Compound	Space group	Case	Functional	Result	experimental value
monoclinic LaO6Ti3	P21/m, No. 11	-	r²SCAN+U	magnetic moment per atom 0.00 Bohr magnetons per atom	-
InSb	P-3m1	start: HSE06	G0W0 from HSE06 with spin-orbit coupling	G₀W₀ margin of the topological class 0.35 eV; E_inv (G0W0, negative for inverted bands) -0.35 eV; persistent inversion energy in the single-shot GW approximation 0.00 eV	-
Co4Ni4Pd	I4/mmm	-	r2SCAN	volume per atom 11.1 Å³/atom	-
monoclinic Bi4HgMg3Sr2	C2/m, No. 12	-	r²SCAN+rVV10	shear modulus 22 GPa; Young's modulus E 56 GPa	-
orthorhombic SiSrZr	Pmmn, No. 59	-	r2SCAN	formation energy -0.61 eV/atom	-
tetragonal C3CaFe4	P4/mmm, No. 123	-	r2SCAN	largest atom-resolved magnetic moment 2.00 μB; magnetization 0.00 T; Fermi-level spin polarization magnitude 0.00 %; ferromagnetic stabilization energy relative to the lowest competing magnetic order -72 meV per magnetic atom	-
Ca2GaZr2N5	P3m1	-	r2SCAN	shear modulus 118 GPa; Young's modulus E 289 GPa	-
triclinic AgAsInO5	P-1, No. 2	-	r²SCAN+rVV10	formation energy -1.08 eV/atom	-
Ca2Nd2Sn2O	I4/mmm	-	PBEsol	calculated density 5.39 g cm⁻³; decomposition energy (negative if stable) 107 meV/atom; total DOS at the Fermi energy 0.24 per eV per atom	-
triclinic PtRh2Se5	P-1, No. 2	NSP calculation	r²SCAN+rVV10	volume per atom 19.6 Å³/atom	-
monoclinic F3Fe	P21/m, No. 11	-	r²SCAN+U	formation energy -2.63 eV/atom	F3Fe (R-3c): formation enthalpy -1042 kJ/mol (298 K)
CsSiNH4F14	P21	-	r2SCAN	calculated density 2.66 g cm⁻³; crystal binding energy relative to isolated atoms 3.43 eV/atom	-